The band of the O-H stretch of hydrogen-bonded OH bonded to Si (2 modes per cell) at the reacting site before the step O-Hf(C5H5)(OH)2* + H2O → O-Hf(OH)3* + CpH (earlier: HfCp(NMe2)3 binds at O-H and loses NMe2 as HNMe2, then H2O replaces the grafted group's NMe2 with OH, releasing HNMe2 (twice)) on α-cristobalite SiO₂(101) with a single-silanol density of 4.9 nm⁻² (computational cell 1.6 nm² in area) was studied in rev-vdW-DF2, where its mean length of the stretching bonds equals 0.994 Å. W on Al's site in wurtzite AlN [P63mc] (charge 0, spin 3/2, about Cs symmetry, nucleus: Al with 4 N at 1.87 to 1.90 Å, 3.18 Å from the atom with the most spin, mean of 2 alike) was studied in PBEsol on HSE06 geometries (remark: the ground state is unsure), where its quadrupole coupling eQVzz/h of ²⁷Al equals -2.51 MHz and its net spin on the atom (in its Voronoi cell) equals 0.018 electrons. Within transition-state theory on RPBE with r2SCAN+rVV10's prefactor, a lone Al ad-atom on W(100) (remark: the same calculation in r2SCAN+rVV10 missed its lab check on barriers) is found to have a rate per path of hopping in the easiest direction (25 °C) of 3.1e-09 s⁻¹, a rate per path of hopping in the easiest direction (100 °C) of 6.2e-05 s⁻¹, a rate per path of hopping in the easiest direction (250 °C) of 5.1 s⁻¹ and a rate per path of hopping in the easiest direction (400 °C) of 2700 s⁻¹. Within r2SCAN meta-GGA, interstitial Ta diffusion in cubic Y₂O₃ [Ia3̄] (path: the lowest for long-range travel, charge +2) (remark: a change of spin could lower the barrier; the supercell may bias an open shell's anisotropy; not checked against measurements) is found to have a migration barrier at a hydrostatic volume change of -1.5% of 2.405 eV, a migration barrier at a hydrostatic volume change of +1.5% of 2.388 eV, a migration barrier at -2% biaxial strain in the (001) plane in the most favourable orientation of 2.123 eV, a migration barrier at +2% biaxial strain in the (001) plane in the most favourable orientation of 1.963 eV, a migration barrier at -1% strain under uniaxial stress along [110] in the most favourable orientation of 2.317 eV and a migration barrier at +1% strain under uniaxial stress along [110] in the most favourable orientation of 2.235 eV. Within DFT (PBEsol), diffusion of the Ti vacancy along the (113) twin boundary in C54 TiSi2 (taking a as the shortest and c as the longest cell axis) (remark: not checked against measurements) is found to have a migration barrier (along [1-10]) of 3.00 eV. An O atom (bonded to 2 In and 1 Zn; to 3 In and 1 Zn without the defect; 2.91 Å from the defect) at interstitial H (charge +1; as a hydroxyl; nearest metals Zn at 2.5 Å, Zn at 2.5 Å, Zn at 2.7 Å, Zn at 2.7 Å and In at 2.8 Å) in amorphous ternary oxide containing indium and zinc in a mole ratio of 1 to 2 was studied in r2SCAN meta-GGA (remark: not checked against measurements; a learned potential made the glass; without the cell's charged background, about 0.2 eV higher per unit of positive charge; with the core hole its sign may differ), where its initial-state O 1s binding-energy shift (relative to its element's mean in the defect-free film) equals -0.15 eV and its initial-state O 1s binding-energy shift (relative to the same atom without the defect) equals 0.01 eV. Within r2SCAN meta-GGA, S on O's site next to a vacancy of Zn in wurtzite ZnO [P63mc] (charge -2, Cs symmetry, local vibrational mode: the 3rd highest of 4 found about its light atoms, mainly a stretch of Zn-S, in a phonon gap) (remark: its lab check passed, but had no case like this) is found to have a harmonic wavenumber of 320 cm-1 and a harmonic wavenumber (³⁴S in place of ³²S at the defect's S) of 317 cm-1. Within DFT (PBEsol), antipolar orthorhombic (Pbca) ZrO₂ doped with 6.25 cat.% La, charge-compensated by oxygen vacancies on 1.56% of the O sites (-1% biaxial strain relative to the polar phase's (111) plane, lowest-energy orientation for this phase, one Zr₃₀La₂O₆₃ SQS cell) (remark: not checked against measurements) is found to have an energy relative to the polar Pca21 film of -3.4 meV per formula unit.